## W2SeSTe2 in P1
DFT (LDA) results
remark: doubtful: it includes the strain energy of another functional's geometry
mixing enthalpy with respect to Pm WSeTe and Pm WSTe: 2.166 meV/atom